{"formula": "Tl2Pb2Te3", "sg": "R-3m", "xc": "r2SCAN+rVV10", "net magnetic moment μ [μ_B/atom]": 0.00}
{"formula": "TiTaN2", "sg": "R-3m", "xc": "revTPSS", "net magnetic moment μ [μ_B/atom]": 0.00}
{"formula": "WZnN2", "sg": "P6_3/mmc, no. 194", "xc": "r2SCANh", "net magnetic moment μ [μ_B/atom]": 0.00}
{"formula": "AlLaCaGeO6", "sg": "Pc, no. 7", "xc": "r2SCAN", "net magnetic moment μ [μ_B/atom]": 0.00}
{"formula": "YPt3Cu6Au3", "sg": "Imm2", "xc": "r2SCAN", "net magnetic moment μ [μ_B/atom]": 0.00}
{"formula": "Mo5VCa6O24", "sg": "P-1, no. 2", "xc": "r2SCAN+U", "net magnetic moment μ [μ_B/atom]": 0.00}
{"formula": "Li2SnGeS4", "sg": "Cm", "xc": "r2SCAN", "net magnetic moment μ [μ_B/atom]": 0.00}
{"formula": "Ho2O3", "sg": "C2/m", "xc": "r2SCAN", "remark": "4f moments left out", "net magnetic moment μ [μ_B/atom]": 0.00}